Compound	Space group	Method	ρ [g/cm³]	Energy relative to competing phases [meV per atom]	Cohesive energy per atom [eV/atom]
AgCuAl2Te4	I-4	r2SCAN+rVV10	5.34	7	3.49